Simulation summary

compound & symmetry & functional & bulk modulus [GPa] & observed \\
\hline
theta-Al2O3 & C2/m & PET-OMAD-S (machine-learned potential) & 186 & Al2O3 (phase not stated): bulk modulus 252.1 GPa (adiabatic, ultrasonic) \\